the O-site F dopant in a-InGaZnO4 (charge +1, as a fluoride ion, with F bonded to Ga at 2.05 Å, Zn at 2.16 Å, In at 2.33 Å) was studied in DFT (r2SCAN) (remark: a learned potential made the glass), where its highest harmonic vibrational frequency of the defect atoms (host fixed) equals 334 1/cm and its AIM charge q(F) of that atom equals -0.81 e.